Simulation summary

SeSr₆Te₅ (space group C2/m, monoclinic) by HSE12s => calculated band gap 2.5 eV
AuRu₂Y₃ (space group P4/mmm, tetragonal), (110) surface plane, 12.0 Å slab by HSE06 => calculated band gap 0.0 eV
HfPd₅Sc₄ (space group P4/mmm, tetragonal) by vdW-DF => calculated band gap 0.0 eV
MgO₃Zr (space group R-3, rhombohedral), (11-20) surface plane, 8.0 Å slab by HISS => calculated band gap 5.7 eV
CdLiPSe₄ (space group I-4, tetragonal), (100) surface plane, 12.4 Å slab by HISS+SOC => calculated band gap 3.3 eV
Al₂CFe₂La₂ (space group C2/m, monoclinic), (010) surface plane, 10.5 Å slab by HISS+SOC => calculated band gap 0.0 eV
AgLaY₄ (space group P4/mmm, tetragonal) by HSE06 => calculated band gap 0.0 eV
Bi₂In₃S₆Sb (space group Cm, monoclinic) by optB86b-vdW => calculated band gap 0.9 eV